r2SCAN meta-GGA predicts that the point defect F_i in ferroelectric lithium tantalate (R3c, no. 161) (remark: the guest may have taken a host atom's site) has a distance between F and its nearest neighbor Li in the +3 charge state of 2.05 angstrom, a distance between F and its nearest neighbor Li in the +2 charge state of 2.06 angstrom and a distance between F and its nearest neighbor Li in the +1 charge state of 2.04 angstrom.